DFT results

transition-state theory with Eckart tunneling on ωB97M-V//ωB97X-D3(BJ) predicts that the gas-phase reaction Mo(cyclo[CH2CHCHCHCHCHCH])(CO)2 + Si(OH)(OSiH3)3 → MoH(OSi(OSiH3)3)(cyclo[CH2CHCHCHCHCHCH])(CO)2 (second reactant: a molecular model of a lone silanol; surface modeled: silica) (remark: not checked against measurements; overstated, as the saddle lies below the reactants) has a log10(k∞/k_coll) at 100 °C of -6.8, a log10(k∞/k_coll) at 200 °C of -7.0, a log10(k∞/k_coll) at 300 °C of -7.1 and a log10(k∞/k_coll) at 400 °C of -7.2.
transition-state theory with Eckart tunneling on ωB97M-V//ωB97X-D3(BJ) gives the ligand-exchange reaction SiH2(CH3)(N(CH3)2) + Al(CH3)3 → SiH(CH3)2(N(CH3)2) + AlH(CH3)2 in the gas phase (remark: not checked against measurements) a log10(k∞/k_coll) at 100 °C of -14.2, a log10(k∞/k_coll) at 200 °C of -12.6, a log10(k∞/k_coll) at 300 °C of -11.5 and a log10(k∞/k_coll) at 400 °C of -10.7.
transition-state theory with Eckart tunneling on ωB97M-V//ωB97X-D3(BJ) predicts that the silyl-transfer reaction BBr3 + Si2Cl6 → BBr2SiCl3 + SiBrCl3 in the gas phase (remark: not checked against measurements) has a log10(k∞/k_coll) at 100 °C of -39.4, a log10(k∞/k_coll) at 200 °C of -32.4, a log10(k∞/k_coll) at 300 °C of -27.9 and a log10(k∞/k_coll) at 400 °C of -24.6.
transition-state theory with Eckart tunneling on ωB97M-V//ωB97X-D3(BJ) predicts that vapor-phase SiF2 insertion into a bond of YCl3 producing Y(SiClF2)Cl2 (remark: this method missed its lab check on rates; overstated, as the saddle lies below the reactants; may be far slower at low pressure) has a log10(k∞/k_coll) at 100 °C of -3.2, a log10(k∞/k_coll) at 200 °C of -3.6, a log10(k∞/k_coll) at 300 °C of -3.9 and a log10(k∞/k_coll) at 400 °C of -4.0.
transition-state theory with Eckart tunneling on ωB97M-V//ωB97X-D3(BJ) predicts that the protolytic cleavage of a ligand from Zn(C2H5)2 by (CH3)3CNH2 yielding Zn((CH3)3CNH)(C2H5) and C2H6 in the gas phase (remark: this method missed its lab check on rates) has a log10(k∞/k_coll) at 100 °C of -17.9, a log10(k∞/k_coll) at 200 °C of -15.6, a log10(k∞/k_coll) at 300 °C of -14.0 and a log10(k∞/k_coll) at 400 °C of -12.8.
transition-state theory with Eckart tunneling on ωB97M-V//ωB97X-D3(BJ) predicts that the gas-phase protolysis Pt(MeCp)(CH3)3 + CH3C(O)OH → Pt(CH3C(O)O)(CH3)3 + MeCpH (MeCpH: 1-methylcyclopentadiene) (remark: this method missed its lab check on rates; part of the path wasn't followed, so the barrier may be higher) has a log10(k∞/k_coll) at 100 °C of -16.4, a log10(k∞/k_coll) at 200 °C of -14.4, a log10(k∞/k_coll) at 300 °C of -13.0 and a log10(k∞/k_coll) at 400 °C of -11.9.
transition-state theory with Eckart tunneling on ωB97M-V//ωB97X-D3(BJ) gives the gas-phase protolysis Mo(OH)3F3 + H2O → Mo(OH)4F2 + HF (remark: this method missed its lab check on rates) a log10(k∞/k_coll) at 100 °C of -11.1, a log10(k∞/k_coll) at 200 °C of -9.9, a log10(k∞/k_coll) at 300 °C of -9.0 and a log10(k∞/k_coll) at 400 °C of -8.4.
transition-state theory with Eckart tunneling on ωB97M-V//ωB97X-D3(BJ) gives the gas-phase protolysis Pt(MeCp)(CH3)2(OH) + H2O → Pt(MeCp)(CH3)(OH)2 + CH4 (remark: this method missed its lab check on rates) a log10(k∞/k_coll) at 100 °C of -28.5, a log10(k∞/k_coll) at 200 °C of -23.6, a log10(k∞/k_coll) at 300 °C of -20.4 and a log10(k∞/k_coll) at 400 °C of -18.0.